Calculated properties

| formula | space group | case | functional | remark | result |
|---|---|---|---|---|---|
| monoclinic Co1 I1 Te1 | C2/m | - | r2SCAN+rVV10 | - | hole effective mass (harmonic mean over directions) 1.122 m_e |
| rhombohedral scandium(III) telluride | R3̄c | - | AM05 | - | hole effective mass (harmonic mean over directions) 0.148 m_e |
| orthorhombic K2 Nb1 O6 Ta1 | Imm2 | - | HSEsol | doubtful | hole effective mass (harmonic mean over directions) 1.398 m_e |
| monoclinic As1 Cd2 P3 Si2 | C2 | - | M11-L | - | hole effective mass (harmonic mean over directions) 0.312 m_e |
| monoclinic Hg1 Mg2 O3 | C2/m | - | TASK | - | hole effective mass (harmonic mean over directions) 1.009 m_e |
| monoclinic Cd3 S2 Te4 Zn3 | Pm | - | r2SCAN | - | hole effective mass (harmonic mean over directions) 0.277 m_e |
| trigonal Ag1 In1 P2 Se6 | P3̄1c | free-standing 2D crystal, number of layers: 4 | mBEEF | - | hole effective mass (harmonic mean over directions) 0.982 m_e |
| orthorhombic H1 Rh1 S2 | Pmn2₁ | free-standing 2D crystal, number of layers: 1 | r2SCAN+D3(BJ) | doubtful | hole effective mass (harmonic mean over directions) 1.685 m_e |
| monoclinic Cu2 Hf1 Se3 | P2₁/m | - | HLE17 | doubtful | hole effective mass (harmonic mean over directions) 0.876 m_e |
| monoclinic Al1 Ga3 Se1 Te5 | Cm | - | PBEsol | - | hole effective mass (harmonic mean over directions) 0.569 m_e; isotropic shear modulus μ (Hill approximation) 17.12 GPa; Young's modulus (Voigt–Reuss–Hill average) 42.23 GPa; ν_H 0.233; longitudinal acoustic velocity (polycrystalline average) 3.052 km s⁻¹ |
| Cd5SSe4 | I-4m2 | - | SCAN+rVV10 | - | hole effective mass (harmonic mean over directions) 0.239 m_e |
| Na4C4PN3 | Fmm2 | - | optB88-vdW | doubtful | hole effective mass (harmonic mean over directions) 3.986 m_e |